Computed values

Cleavage on the (111) plane of cubic PdCu (space group Pm-3m) (cut between atomic planes 0.86 Å apart, with Cu outermost on one side and Pd on the other) was studied in r2SCAN meta-GGA, where its unrelaxed E_sep (opening δ = 0.15 Å) equals 0.105 J/m2, its unrelaxed E_sep (opening δ = 0.3 Å) equals 0.350 J/m2, its unrelaxed E_sep (opening δ = 0.45 Å) equals 0.664 J/m2, its unrelaxed E_sep (opening δ = 0.6 Å) equals 1.002 J/m2, its unrelaxed E_sep (opening δ = 0.8 Å) equals 1.452 J/m2 and its unrelaxed E_sep (opening δ = 1.05 Å) equals 1.971 J/m2. the exchange reaction WOF4(g) + In(CH3)3(g) → WO(CH3)F3(g) + In(CH3)2F(g) was studied in ωB97M-V//ωB97X-D3(BJ) (remark: not checked against measurements), where its relative enthalpy ΔH of the singlet TS in step 2 of 2 at 298 K (separated reactants as zero) equals 9.4 kJ/mol. Within r2SCAN+rVV10, the etch step (*N)2SiF2 + CHF3(g) → (*N)SiF3 + *N(CHF2) (CHF3 breaking the Si-N back bond; once the site has reacted with 1 HF; the site also has a dative bond to *NH2) on β-Si3N4(0001) at surface densities of 6.0 F nm⁻² and 6.0 NH nm⁻² (1.50 nm² cell) (remark: not checked against measurements) is found to have a reactant adsorption energy (negative if bound) of -0.32 eV and an energy of reaction (infinitely separated reactants to product) of 0.15 eV. the reaction MoOCl3* → MoOCl2* + Cl* on Mo(110) precovered with 23.2 B per nm² (1.12 nm² cell) was studied in optB88-vdW//rev-vdW-DF2 (remark: the same calculation in rev-vdW-DF2 missed its lab check on clean surfaces' barriers), where its intrinsic activation energy of the surface step, from the adsorbed reactant equals 0.24 eV, its transition-state energy relative to the gas-phase reactant equals -2.95 eV and its transition-state destabilization relative to the clean surface, both energies referenced to the gas (positive = less stable) equals 2.15 eV. the Cl_O defect in a-In-Zn-O (In/Zn = 2/1) (at an O site originally bonded to In at 2.11 Å, In at 2.14 Å, In at 2.16 Å, Zn at 2.39 Å) was studied in DD-PBE0 (remark: a learned potential made the glass; not checked against measurements; one site in one model), where its Fermi level, counted upwards from the conduction band minimum, at which the ion takes two electrons and parts into a neutral O vacancy and a distant ion (charge +1) equals 0.67 eV. A Hf atom (in C8H24HfN4; bonded to 4 N, and to Cl of the surface) of reacted Hf(NMe2)4 (turned into C8H24ClHfN4 (with Cl from the slab, on Si)) on Si0.5Ge0.5(100)-(2×1) slab whose dimer atoms each carry one Cl (coverage 0.82 per nm²) was studied in r2SCAN+rVV10 (remark: one random arrangement of the alloy; other products may be lower), where its minimum bond distance r_min(Hf–N) equals 1.99 angstrom, its longest Hf-N bond distance equals 2.54 angstrom, its Hf–Cl(surf) bond length equals 2.53 angstrom and its height relative to the topmost heavy atom of the surface before adsorption equals 1.9 angstrom. An O atom (neighbours Ga at 1.83 Å (which has 4 O), Ga at 1.97 Å (5 O), In at 2.16 Å (5 O); 3.82 Å from the defect) at an O vacancy (charge 0; the missing O was bonded to 1 Ga and 2 Zn; nearest metals Zn at 1.5 Å, Ga at 1.7 Å, Zn at 1.9 Å, Ga at 3.2 Å and In at 3.6 Å) in amorphous multicomponent oxide with In, Ga and Zn cations in a mole ratio of 1:4:1 was studied in LAK on r2SCAN geometries (remark: such values missed their lab check; a learned potential made the glass; includes a lasting rearrangement of the glass), where its ¹⁷O quadrupolar coupling constant C_Q equals 4.14 MHz and its asymmetry parameter η of the electric field gradient tensor equals 0.41. the protonolysis reaction BCl(CH3)2(g) + HCl(g) → BCl2CH3(g) + CH4(g) was studied in PBE0-D3(BJ)//ωB97X-D3(BJ) (remark: the same calculation in ωB97M-V missed its lab check on activation energies), where its activation enthalpy at 298 K relative to the separated reactants on the singlet surface equals 86.1 kJ/mol. The recoil ejection of HfBr3 from the surface of a-HfO2 with OH at 6.7 per nm², then bromine-substituted (Br for OH, 6.7 per nm²) (kick along the outward normal to the group HfBr3 as a whole with ligands that it shared with its neighbours, which has 2 Hf-O and 1 Br-Hf bonds to the surface and whose Hf lies 2.07 Å below the highest atom, 1.19 nm² cell at 0 K) was studied in HSE06 on r2SCAN geometries (remark: not checked against measurements; a learned potential made the glass), where its unrelaxed binding energy of HfBr3 (cost of removal as a neutral unit, all atoms fixed) equals 8.10 eV. Within r2SCAN+rVV10//rev-vdW-DF2, Me-amd_ads + O_ads → CH3NC(CH3)NCH2_ads + OH_ads on Cu(111) (Me-amd: N,N'-dimethylacetamidinate) (remark: the same calculation in rev-vdW-DF2 missed its lab check) is found to have a transition-state energy relative to the separately adsorbed reactants of 0.98 eV. Within LAK with a full core hole on r2SCAN geometries, an O atom (neighbours Ga at 1.80 Å (which has 4 O), Ga at 1.89 Å (5 O), Ga at 1.97 Å (5 O)) in amorphous multicomponent oxide with In, Ga and Zn cations in a mole ratio of 1:2:1 (defect-free, quenched sample 8, 1 eV broadening, energy scale calibrated to ZnO's measured peak) (remark: not checked against measurements; a learned potential made the glass) is found to have an O K-edge absorption cross section at the 1st of 3 peaks of 1.06 Mb, a σ_peak (O K-edge, 2nd of 3 peaks) of 0.66 Mb and an O K-edge XAS peak height (absolute cross section, 3rd of 3 peaks) of 0.55 Mb. The band of the umbrella of CH3 bonded to Si (3 modes per cell) at the reacting site after the step S-H* + SiMe3(NMe2) → S-SiMe3* + HNMe2 on (110) face of zinc-blende ZnS covered with one H2S per outermost zinc atom, with one in three molecules dissociated into SH and H (1.2 nm² cell) was studied in rev-vdW-DF2 (remark: the product may have lower forms), where its intensity-weighted centroid of the harmonic frequencies equals 1237 1/cm. Within optB88-vdW on rev-vdW-DF2 geometries, an ordered monolayer of the alcohol C10H5F17O (R-OH → RO* + ½ H2, R = 1H,1H,2H,2H-perfluorodecyl) on pristine W(110) (2.83 molecules per nm², 1 per cell) (remark: this kind of calculation missed its lab check; such changes were mostly too negative; noisy by about 0.05 eV) is found to have a ΔΦ of -0.74 eV. A surface O atom (bonded to Ga and In, and to Ta of the adsorbate; 0.4 Å below the adsorbate-free surface's top heavy atom) beside the adsorbed product of the step O-Ta(NMe2)4* + H2O → O-Ta(NMe2)3(OH)* + HNMe2 (earlier: Ta(NMe2)5 binds at O-H and loses NMe2 as HNMe2) on a-InGaZnO4 functionalized with OH at 6.9 groups/nm² (coverage 0.86 per nm²) was studied in r2SCAN ΔSCF on r2SCAN+rVV10 geometries (remark: its lab check passed, but had no case like this; one small patch, and a learned potential made the glass; the surface is metastable, as it has a lower form; the product may have lower forms), where its BE(O 1s) relative to E_vac of the surface prior to adsorption (single-line experimental calibration) equals 534.83 eV, its XPS chemical shift of O 1s from the substrate component equals 0.28 eV, its O 1s initial-state shift vs. the substrate line equals 0.16 eV and its O 1s final-state shift vs. the substrate line equals 0.12 eV. Within optB88-vdW//rev-vdW-DF2, CH3CH(CH3)OH(ads) → CH3C(CH3)OH(ads) + H(ads) on MeCp-covered Ru(0001) (1.9 MeCp/nm²) (1.59 nm² cell) (remark: the same calculation in rev-vdW-DF2 missed its lab check on clean surfaces' barriers) is found to have an intrinsic activation energy of the surface step, from the adsorbed reactant of 1.03 eV. An O atom (bonded to 1 Ga and 2 Zn; 3.18 Å from the defect) at an O vacancy holding two H (charge +2; as one H on metal and a hydroxyl; the missing O was bonded to 4 Zn; nearest metals Zn at 1.9 Å, Zn at 1.9 Å, Zn at 2.3 Å, Zn at 2.9 Å and Zn at 3.1 Å) in non-crystalline Ga-Zn oxide of metal composition Ga:Zn = 1:5 was studied in r2SCAN meta-GGA (remark: such values missed their lab check; a learned potential made the glass), where its ¹⁷O quadrupolar coupling constant C_Q equals 4.49 MHz and its asymmetry parameter η of the electric field gradient tensor equals 0.28.